Computed values

formula, symmetry, functional, remark, top zone-centre optical mode [1/cm]
LaScO3, P21/m, PBEsol, without LO-TO splitting, 601